tetragonal RhRu in #123 was studied in DFT-PBEsol (remark: doubtful), where its energy of mixing from Rh and Ru in the Fm-3m structure equals -5.970 meV/atom.